Calculated properties

| Crystal | Symmetry | Case | Functional | Unrelaxed formation energy E_f [eV] | Change in net magnetisation [Bohr magnetons] |
|---|---|---|---|---|---|
| Ti2Ge3Si | Pmma | neutral titanium vacancy, 2f site (0.25, 0.5, 0.61), under Ti-rich conditions | DFT-r2SCAN | 2.68 | 0.0 |
| Y5Ir3 | P63/mcm | neutral yttrium vacancy, 4d (1/3, 2/3, z) with z = 0, Y-rich chemical potentials | DFT-r2SCAN | 2.74 | 0.0 |
| Cd3ZnSe4 | P-43m | neutral zinc vacancy, Zn-rich conditions | r²SCAN+rVV10 | 4.05 | 0.0 |
| Sr2Pt3ZnSi4 | P-4m2 | neutral strontium vacancy, Sr-rich conditions | DFT-r2SCAN | 4.02 | 0.0 |
| Ag2CdGeS4 | Pmn21 | neutral Cd vacancy, Cd-rich | DFT-r2SCAN | 3.48 | 0.0 |
| monoclinic LaTaO4 | P21/c | neutral O vacancy, site 4e at 0.16 -0.01 0.14, O-rich | DFT-r2SCAN | 6.68 | 0.0 |
| α-WB | I41/amd | neutral B vacancy, B-rich | DFT-r2SCAN | 0.43 | 0.0 |
| WC-type molybdenum monocarbide | - | neutral carbon vacancy, C-rich conditions | DFT-r2SCAN | 2.15 | 0.0 |